Within DFT (r2SCAN), the (100) surface of SrPtGe3 (I4mm) (thickness t = 4.5 Å) (remark: doubtful) is found to have a D(E) averaged from about 0.2 eV below to about 0.2 eV above E_F of 0.621 states/eV per atom.
Substitutional Sn on the P site (SnP) (next to 2 Al and 2 B) in Al3BP3As (Pmm2) (1 out of 12) was studied in DFT-PBEsol, where its ΔE_sub equals 1.8 eV.
Al3InSe4 (Cm) was studied in DFT (LDA), where its conduction-band effective mass equals 0.38 m_e.
Within HISS, the (10-10) surface of Sc3Zn4Si2 (P-62m) (thickness t = 22.2 Å) is found to have a calculated bandgap energy of 0.0 eV.
Within HISS, Sr3In4Al2 (C2/m) is found to have a D(E) averaged from about 0.2 eV below to about 0.2 eV above E_F of 0.314 states/eV per atom.
Within hybrid DFT (HSE06), F substituting for Cl in a sheet of ZrSe2Cl2 (8.33% F) is found to have a vertical distance between the top and bottom atoms of 4.288 Å, an average of the 2 shortest interatomic distances from the doping site of 2.168 Å and a per-atom area change ΔA/A_0 of -1.643 %.
Within r²SCAN+D3(BJ), ZrIn2Al (I4/mmm) is found to have a D(E) averaged from about 0.2 eV below to about 0.2 eV above E_F of 0.314 states/eV per atom and an average v_F of 6.884 10⁵ m/s.
Within DFT-PBEsol, Co6Ga4SnGe3 (C2) (remark: doubtful: it relaxed to a cell whose proportions differ from the given one's by over 8%) is found to have a D(E) averaged from about 0.4 eV below to about 0.4 eV above E_F of 0.599 states/eV per atom and an enthalpy of mixing ΔH_mix from the Immm end members Co3Ga2Ge2 and Co3Ga2Sn2 of 11.68 meV/atom.